1. tetragonal MoSi in P4/nmm, no. 129: DFT-PBEsol mass per unit volume 7.48 g/cm^3, energy above the lowest-energy combination of other phases 47 meV per atom, Fermi-level density of states 0.32 per eV per atom
2. TaMn2 in P63/mmc: DFT-PBEsol mass per unit volume 12.67 g/cm^3, energy above the lowest-energy combination of other phases -64 meV per atom, Fermi-level density of states 1.34 per eV per atom
3. orthorhombic Dy3Ir3Ga8 in Immm, no. 71: DFT-r2SCAN mass per unit volume 10.79 g/cm^3, energy above the lowest-energy combination of other phases 57 meV per atom, Fermi-level density of states 0.43 per eV per atom
4. Tm3Pd8Sb4 in Fm-3m: DFT-r2SCAN mass per unit volume 10.90 g/cm^3, energy above the lowest-energy combination of other phases 42 meV per atom, Fermi-level density of states 0.55 per eV per atom